Calculations on a Bi2Se3(0001)/La2O2Se(0001) stack with r2SCAN+rVV10 yield a W_sep of 0.41 J m⁻², a shortest interatomic distance across the interface of 3.38 Å and an interface dipole potential step ΔV of 0.19 eV.

With r2SCAN with hybrid band edges, we obtain for La2Sr2O5 on top of GaN (remark: a learned potential made the glass) a valence-edge offset (barrier for holes) of -0.043 eV.

Calculations on a BP(100)/SrS2(001) stack with r2SCAN+rVV10 yield a W_sep of 3.47 J m⁻², a shortest interatomic distance across the interface of 1.90 Å and an interface dipole potential step ΔV of 0.25 eV.

With r2SCAN with HSE06 band edges, we obtain for Co2Si on F-terminated diamond(001) (remark: this method failed its lab check) a barrier height ΦBn of 1.59 eV and a barrier height ΦBp of 3.71 eV.

Calculations on Zr0.6Zn0.4O1.6 on top of Si with dielectric-dependent PBE0 (remark: a learned potential made the glass; this method failed its lab check) yield a calculated Eg (insulator) of 5.286 eV.

Calculations on P63mc MoN(11-20) on R-3m Ba3P2O8(0001) with r2SCAN+rVV10 with HSE06 band edges (remark: this method failed a lab check: a barrier's change between two metals on one substrate) yield a barrier height ΦBn of 2.07 eV and a barrier height ΦBp of 4.98 eV.

Calculations on an As2Te3(001)/MnSe(100) stack with r2SCAN+rVV10 yield a W_sep of 0.44 J m⁻², a shortest interatomic distance across the interface of 2.80 Å and an interface dipole potential step ΔV of -0.17 eV.

Calculations on the interface of Ge with Zn0.125Mg0.875S0.875Se0.125 on a (110) Ge substrate with HSE06 + SOC (remark: this method failed a lab check: barrier for electrons) yield an electron barrier from the first layer into the second layer of 0.364 eV.

With r2SCAN+rVV10, we obtain for Cmc21 Bi2GeO5(100) on Cmcm Ta3N5(110) a W_sep of 1.78 J m⁻², a shortest interatomic distance across the interface of 2.03 Å and an interface dipole potential step ΔV of -1.80 eV.

With r2SCAN with HSE06 band edges, we obtain for an Ir3Hf/SiO2 gate stack (remark: a learned potential made the glass; doubtful) a barrier height ΦBp of 4.917 eV.

Calculations on an Au2Bi/Si(100) stack with DFT (r2SCAN) yield an interface energy per unit area of 0.44 J m⁻².

Calculations on a ZrZn/CdTe(110) stack with r2SCAN with HSE06 band edges (remark: this method failed its lab check) yield a barrier height ΦBn of -0.12 eV and a barrier height ΦBp of 1.37 eV.

Calculations on a Ni2B(101)/CuAl2(101) stack with r2SCAN+rVV10 yield a W_sep of 3.90 J m⁻², a shortest interatomic distance across the interface of 2.13 Å and a work function difference (film minus the substrate) of 0.34 eV.

With r2SCAN+rVV10 with HSE06 band edges, we obtain for a film of NaAlF4(010) on Ca3Ti2O7(100) a hole barrier from the film into the substrate of -4.56 eV and an electron barrier from the substrate into the film of 0.70 eV.

With r2SCAN+rVV10 with HSE06 band edges, we obtain for a film of InSb(110) on LaRhO3(001) a hole barrier from the film into the substrate of 0.70 eV and an electron barrier from the substrate into the film of -1.35 eV.

Calculations on a film of AlGaAs2(100) [zincblende (110)] on AlInAs2(100) [zincblende (110)] with hybrid DFT (HSE06) (remark: not checked against measurements) yield a hole barrier from the film into the substrate of -0.16 eV and an electron barrier from the substrate into the film of 0.19 eV.

With r2SCAN with HSE06 band edges, we obtain for an YIr/InP(100) stack (remark: this method failed its lab check) a barrier height ΦBn of 0.12 eV and a barrier height ΦBp of 1.21 eV.

Calculations on the Co2Si(101)/Zn2SiO4(21-31) interface with r2SCAN+rVV10 with HSE06 band edges (remark: this method failed a lab check: a barrier's change between two metals on one substrate) yield a barrier height ΦBn of 1.36 eV and a barrier height ΦBp of 3.49 eV.

With r2SCAN+rVV10, we obtain for a MgSiAs2(101)/AgAlSe2(101) stack, fit 3 a W_sep of 1.05 J m⁻², a shortest interatomic distance across the interface of 2.51 Å and an interfacial dipole shift of -0.98 eV.

Calculations on PtSi(001)/Si(001) interface with Co substituted for Pt (0.84×10¹⁴/cm²) with hybrid DFT (HSE06) (remark: an idealized interface; the same calculation in r2SCAN failed its lab check) yield a segregation energy from bulk PtSi of 0.38 eV and a change in electron barrier height upon doping of -0.02 eV.

Calculations on a HfIr3(110)/ZnIn2Se4(100) stack with r2SCAN+rVV10 yield a shortest interatomic distance across the interface of 2.45 Å and an interface dipole potential step ΔV of -0.37 eV.

With dielectric-dependent PBE0, we obtain for amorphous Y2O3 on monolayer WSe2 (remark: a learned potential made the glass; this method failed its lab check) a calculated Eg (insulator) of 5.464 eV.

Calculations on an α-FeSi2/ZnSe(001) stack with DFT (r2SCAN) yield an interface energy per unit area of 1.56 J m⁻².

With HSE06 with r2SCAN's spin-orbit shift, we obtain for monolayer MoSSe stacked on monolayer PtSe2 a calculated bandgap of the bottom layer of 1.741 eV and a calculated bandgap of the top layer of 1.938 eV.